Calculated properties

Cu6TiY2 (P6/mmm) was studied in PBEsol, where its bulk modulus equals 97 GPa.

Within PBEsol, NaCl-type NpN is found to have a volume of 13.8 Å³ per atom.